{"compound": "bare α-quartz SiO2(0001) closed by siloxane bridges", "system": "etch step (*O)2SiF2 + HCl(g) → (*O)SiClF2 + *OH (HCl breaking the Si-O back bond; once the site has reacted with 2 HF), 1.44 nm² surface cell", "method": "transition-state theory on r2SCAN+rVV10", "remark": "this method missed its lab check on barriers", "log10 of the reaction rate per free site in s⁻¹ from the gas phase at 1 Torr and 25 °C": -13.6, "log10 of the reaction rate per free site in s⁻¹ from the gas phase at 1 Torr and 250 °C": -6.9, "log10 of the reaction rate per free site in s⁻¹ from the gas phase at 1 Torr and 600 °C": -3.1, "log10 of the forward rate constant (s⁻¹) at 25 °C, starting from the adsorbed reactant": -8.0, "log10 of the forward rate constant (s⁻¹) at 250 °C, starting from the adsorbed reactant": 0.2}